Crystal	Symmetry	Case	Method	Surface energy per unit area [J/m^2]
W2B	I4/mcm	(211) slab	r2SCAN	3.3